First-principles data

* ordered HfIn0.5Ga0.5 in #123: HISS cell volume per atom 19.7 Å³/atom
* ordered NiSn0.5Ge1.5 in #224: AM05 cell volume per atom 16.4 Å³/atom
* KNaAl2Po3Te in C2: r2SCAN+SOC cell volume per atom 33.3 Å³/atom
* BiLa3Sc4O12 in #1, -2% biaxial strain in the (001) plane: PET-MAD-S 1.6 (machine-learned potential) cell volume per atom 13.1 Å³/atom
* Mg2RaS2O in #71: PBEsol cell volume per atom 20.5 Å³/atom
* Sc3InN4 in I4/mmm, at 4.5 GPa: PBEsol cell volume per atom 11.3 Å³/atom
* Zn2CdS3 in #9: PET-MAD-S 1.6 (machine-learned potential) cell volume per atom 21.3 Å³/atom
* PbSn5Te6 in #162: HSE06 cell volume per atom 33.2 Å³/atom